First-principles data

With MVS, we obtain for monoclinic C28H14O6 (P21/c) a calculated VBM–CBM gap of 0.7 eV. With GW (G0W0 from r2SCAN), we obtain for orthorhombic V2MoO8 (Cmm2) (-1% biaxial strain in the (010) plane) a calculated VBM–CBM gap of 2.0 eV. With r²SCAN, we obtain for hexagonal CaNi5 (P6/mmm) a density of states within about 0.2 eV of the Fermi energy of 0.891 states/eV per atom, a spin polarization near the Fermi level of -69.31 % and a max. atomic spin moment m_s of 0.571 μB. With HSE, we obtain for cubic Cu3ZnTe4 (P-43m) a ΔH_f of -0.1 eV/atom.